First-principles data

Within DFT-PBEsol, Sr3MgO (space group Pm-3m) is found to have an enthalpy of formation of -1.09 eV atom⁻¹.
P2 Se1 (space group P21/m, no. 11) was studied in r2SCAN+D3(BJ), where its enthalpy of formation equals -0.01 eV atom⁻¹.